Calculated properties

Within DFT (PBEsol), a (010)-oriented surface of Al<sub>2</sub>BAs<sub>3</sub> [Imm2] (11.4 Å slab) is found to have a theoretical lowest direct bandgap of 0.731 eV.
Within HSE06 hybrid DFT, a neutral La antisite on the Cu site (La<sub>Cu</sub>) (9-fold site) in La<sub>3</sub>Cu<sub>4</sub>Zn<sub>7</sub> [C2/m] (supercell size: 28 atoms) is found to have a DOS within ~0.4 eV of E<sub>F</sub> of 0.474 states/eV per atom.
A Cd-on-Ta substitution (Cd<sub>Ta</sub>) in double perovskite strontium aluminum tantalate [Fm-3m] (1 of 4 replaced) was studied in r2SCAN meta-GGA, where its a equals 7.833 angstrom, its average nearest-neighbor distance at the 6-coordinate dopant site equals 2.121 angstrom and its change in average atomic volume equals 1.774 %.
Within TASK, a Ba-on-La substitution (Ba<sub>La</sub>) in CsRbLa<sub>2</sub>O<sub>4</sub> [P-6m2] (1 of 8 replaced) is found to have a M<sub>tot</sub> per cell of 1.032 μB and a largest local magnetic moment (spin contribution) of 0.139 μB.
CaPb<sub>4</sub>S<sub>5</sub> [Immm] was studied in DFT-LDA, where its lowest Γ-point phonon frequency excluding acoustic modes (imaginary reported as negative) equals 44.88 cm-1.
Within DFT (PBEsol), a (100)-oriented surface of YZnNiGe<sub>2</sub> [I-4m2] (6.0 Å slab) (remark: doubtful) is found to have a DOS within ~0.2 eV of E<sub>F</sub> of 0.610 states/eV per atom.
LiRuO<sub>3</sub> [Pnma] was studied in DFT (PBEsol), where its mean atomic volume equals 9 Å3/atom.
Within SevenNet-0 (machine-learned potential), a neutral U monovacancy (V<sub>U</sub>) in UIrSn [P-62m] (27 atoms per supercell, pure elements as reference) is found to have a ΔE<sub>f</sub> of 1.2 eV.